{"compound": "the reaction AlH2* → AlH* + H* on η2-CuAl(001)", "method": "non-spin-polarized r2SCAN+rVV10//rev-vdW-DF2 in VASP", "remark": "the same calculation in rev-vdW-DF2 missed its lab check; these minima needn't be the lowest", "activation barrier of the forward step, referenced to the local minimum just before the saddle point [eV]": 0.362, "transition-state energy relative to the local minimum just after it on the reaction path [eV]": 0.098}
{"compound": "C–H activation step 1,3-CHD(ad) → c-CH₂CHCHCHCHCH(ad) + H(ad) on platinum (111)", "system": "chd: 1,3-cyclohexadiene", "method": "non-spin-polarized r2SCAN+rVV10//rev-vdW-DF2 in VASP", "remark": "the same calculation in rev-vdW-DF2 missed its lab check; these minima needn't be the lowest", "activation barrier of the forward step, referenced to the local minimum just before the saddle point [eV]": 0.601, "transition-state energy relative to the local minimum just after it on the reaction path [eV]": 0.978}
{"compound": "surface reaction CHC(ads) + O(ads) → C2(ads) + OH(ads) on Ir(100)", "method": "non-spin-polarized r2SCAN+rVV10//rev-vdW-DF2 in VASP", "remark": "the same calculation in rev-vdW-DF2 missed its lab check; these minima needn't be the lowest", "activation barrier of the forward step, referenced to the local minimum just before the saddle point [eV]": 1.255, "transition-state energy relative to the local minimum just after it on the reaction path [eV]": 0.627}
{"compound": "the reaction CH3CH2CH2CH2* → CH3CH2CHCH2* + H* on Rh(100)", "method": "non-spin-polarized r2SCAN+rVV10//rev-vdW-DF2 in VASP", "remark": "the same calculation in rev-vdW-DF2 missed its lab check; these minima needn't be the lowest", "activation barrier of the forward step, referenced to the local minimum just before the saddle point [eV]": -0.006, "transition-state energy relative to the local minimum just after it on the reaction path [eV]": 0.667}